Simulation summary

Compound & Case & Functional & Remark & Arrhenius activation energy of desorption of the gaseous product (250 °C) [eV] & Log10 of the rate constant of desorption of the gaseous product in s⁻¹ (250 °C) \\
\hline
amorphous SiO2 with 4.1 OH per nm² & reaction O-H* + BCl3 → O-BCl2* + HCl, 1.45 nm² cell, gas at 10 Pa & transition-state theory on ωB97M-V//r2SCAN+rVV10 & not checked against measurements; one patch of a glass that a learned potential made; the slab has a lower form & 0.25 & 13.0 \\